First-principles data

## C₂H₂* → CHC* + H* step on the Si-terminated RhSi(011) slab (MnP prototype, axes b < a < c)
harmonic transition-state theory on RPBE//rev-vdW-DF2 results
log10 of the forward rate constant in s⁻¹ (200 °C): -0.5
log10 of the forward rate constant in s⁻¹ (300 °C): 1.9
log10 of the forward rate constant in s⁻¹ (400 °C): 3.6
log10 of the backward rate constant in s⁻¹ (300 °C, per site at unit coverages): 7.6
log10 of the reaction probability per collision from the gas (300 °C): -1.8

## LaRu3B2 (P6/mmm), r2SCAN structure
r2SCAN + spin-orbit coupling + Boltzmann transport with a constant relaxation time results
remark: the same calculation in r2SCAN missed its lab check on Hall coefficients for a constant mean free path
ordinary weak-field Hall coefficient at 295 K (negative if electron-like) (field along a): 1.23 ×10⁻¹⁰ m³/C
ordinary weak-field Hall coefficient at 295 K (negative if electron-like) (field along c): 0.181 ×10⁻¹⁰ m³/C
ordinary weak-field Hall coefficient at 295 K (negative if electron-like) (averaged over directions): 0.883 ×10⁻¹⁰ m³/C

## Rh₂Si (Pnma), substitutional N (N_Si) in the off-centre configuration
r2SCAN results
remark: not checked against measurements
formation energy relative to that of N's most stable site (extreme Rh-rich limit, where a native defect costs no energy): 0.00 eV
formation energy relative to that of N's most stable site (extreme Si-rich limit, where a native defect costs no energy): 1.70 eV
formation energy relative to that of N's most stable site (chemical potentials midway between their two extremes): 0.09 eV

## the reaction CCHCCHCH(C)O* + O* → CCHCCCH(C)O* + OH* on Ru(10-15)
harmonic transition-state theory on RPBE//rev-vdW-DF2 results
log10 of the forward rate constant in s⁻¹ (200 °C, per site at unit coverages): -4.5
log10 of the forward rate constant in s⁻¹ (300 °C, per site at unit coverages): -1.3
log10 of the forward rate constant in s⁻¹ (400 °C, per site at unit coverages): 1.0
log10 of the backward rate constant in s⁻¹ (300 °C, per site at unit coverages): 2.8

## surface step Ti(NH)F₄* + H* → Ti(NH)F₃* + HF* on the N/Ti-terminated (100) face of TiN
harmonic transition-state theory on optB88-vdW//rev-vdW-DF2 results
remark: the same calculation in rev-vdW-DF2 missed its lab check on barriers; a reactant or product has no intact minimum
log10 of the forward rate constant in s⁻¹ (200 °C, per site at unit coverages): -3.7
log10 of the forward rate constant in s⁻¹ (300 °C, per site at unit coverages): -0.8
log10 of the forward rate constant in s⁻¹ (400 °C, per site at unit coverages): 1.3

## oxygen interstitial (O_i) in amorphous In-Ga oxide with In:Ga = 1:1, at a site where it rests at charge 0 as a peroxide ion, with O bonded to Ga at 1.90 Å, In at 2.18 Å, In at 2.53 Å, and O bonded to In at 2.13 Å, In at 2.43 Å, Fermi level at the conduction band minimum, against ½O2
HISS results
remark: a learned potential made the glass; not checked against measurements, and a related check on crystals missed; a single hole may be bound too weakly; one site in one model
formation energy (charge -1): -0.11 eV

## Ca2AgSi3 (Fmmm), r2SCAN structure, axes a < b < c
HSE06 + Boltzmann transport with a constant relaxation time results
remark: the same calculation in r2SCAN missed its lab check on Hall coefficients for a constant mean free path; the mean Hall coefficient's sign depends on the scattering that is assumed; so anisotropic that a polycrystal's value can lie far from the mean
ordinary weak-field Hall coefficient at 295 K (negative if electron-like) (field along a): -1.71 ×10⁻¹⁰ m³/C
ordinary weak-field Hall coefficient at 295 K (negative if electron-like) (field along b): -15.4 ×10⁻¹⁰ m³/C
ordinary weak-field Hall coefficient at 295 K (negative if electron-like) (field along c): 15.6 ×10⁻¹⁰ m³/C
ordinary weak-field Hall coefficient at 295 K (negative if electron-like) (averaged over directions): -0.517 ×10⁻¹⁰ m³/C

## HCl adsorbed on the hydroxylated monoclinic HfO₂ (001) surface (7.6 bridging OH/nm²), coverage 0.95 per nm², reacted: split into Cl (on Hf) and H (on O), 1 Cl-H bond opened
RPBE-D3//r2SCAN+rVV10 results
remark: not checked against measurements; other products may be lower
reactive adsorption energy from the gas (negative if exothermic): -1.23 eV

## MgO (Fm3̄m), (210) slab, 15.9 Å slab, relaxed in the 1×1 cell, cut between atomic planes 0.94 Å apart, with Mg and O outermost on both sides
r2SCAN results
remark: may be a surface state
depth of the highest filled level below the vacuum level: 5.57 eV

## electron-impact polar dissociation of InI gas to I⁻ + In⁺
CCSD(T)//ωB97X-D3(BJ) results
remark: not checked against measurements
thermochemical threshold energy at 0 K: 5.95 eV

## amorphous In-Zn-O with In:Zn = 2:1, O atom (neighbours In at 2.08 Å (which has 6 O), In at 2.10 Å (5 O), In at 2.23 Å (3 O); 2.43 Å from the defect) at an O vacancy holding one H (charge -1; as H on metal; the missing O was bonded to 3 In; nearest metals In at 1.5 Å, In at 2.1 Å, In at 2.4 Å, Zn at 2.4 Å and In at 3.6 Å)
r2SCAN results
remark: not checked against measurements; a learned potential made the glass; it may ionize in a larger cell; metals trap two of the electrons, and in HSE06 such forms are almost never as stable as charge +1; includes a lasting rearrangement of the glass; without the cell's charged background, about 0.2 eV higher per unit of positive charge; with the core hole its sign may differ
initial-state O 1s binding-energy shift (relative to its element's mean in the defect-free film): -0.43 eV
initial-state O 1s binding-energy shift (relative to the same atom without the defect): -0.54 eV

## fully F-covered Si(111) (one terminal F per top Si), surface F atom (bonded to Si, and to Hf of the adsorbate; level with the adsorbate-free surface's top heavy atom) beside reacted HfCl4 (split into Cl3FHf (with F from the slab, on F) and Cl (on Si)), coverage 0.87 per nm²
r2SCAN on r2SCAN+rVV10 geometries results
remark: an idealized termination; other products may be lower
Bader charge of F (ground state): -0.87 e
Bader charge of F (with the core hole, counting its charge): -0.09 e

## InGaZnO₄ in a low-density amorphous state at 5.53 g/cm³, O atom (neighbours In at 2.08 Å (which has 4 O), In at 2.18 Å (5 O), In at 2.28 Å (6 O), In at 2.33 Å (5 O); 2.65 Å from the defect) at an O vacancy (charge +2; the missing O was bonded to 3 In and 1 Ga; nearest metals In at 1.7 Å, Ga at 2.5 Å, In at 2.5 Å, In at 2.6 Å and Zn at 3.0 Å)
r2SCAN with half a core hole results
remark: such values missed their lab check; a learned potential made the glass; includes a lasting rearrangement of the glass
shift of the onset of the O K-edge absorption (relative to the same atom without the defect): 0.34 eV
shift of the centroid of the O K-edge absorption (relative to the same atom without the defect): -0.08 eV

## gas-phase dissociative electron attachment e⁻ + GaMe(OiPr) → GaMe + OiPr⁻
ωB97M-V//ωB97X-D3(BJ) results
remark: not checked against measurements
thermochemical threshold energy at 0 K: 0.54 eV

## the aqueous half-reaction [Cu(C3H4N2)2(H2O)4]²⁺ + e⁻ ⇌ [Cu(C3H4N2)2]⁺ + 4 H2O, ligand, in any protonation state: pyrazole
ωB97M-V/SMD//B3LYP-D4 with no outer waters and a literature proton hydration energy results
remark: this method missed its lab check; the method's mean absolute error on like measurements is 0.49 V
standard reduction potential vs SHE: 0.91 V

## dissociative attachment process e + SiH(NH₂)₃ → H⁻ + Si(NH₂)₃ in the gas phase
ωB97M-V//ωB97X-D3(BJ) results
remark: not checked against measurements
thermochemical threshold energy at 0 K: 3.33 eV